Task: estimate the r2SCAN+rVV10 result for GaN(0001) with OH on three of every four top Ga atoms and H2O on the fourth, with adsorbed SiH3(NiPr2) (molecularly adsorbed at 0.95 per nm²) (remark: the slab has an unscreened polarization field; the surface is metastable, as it has a lower form).
Answer: shortest nonbonded distance from adsorbate H to surface H 2.09 Å

Task: estimate the r2SCAN+rVV10 result for EtOH adsorbed on Ge(111), with one H on each top Ge atom (coverage 0.80 per nm², intact).
Answer: shortest nonbonded distance from adsorbate H to surface H 2.05 Å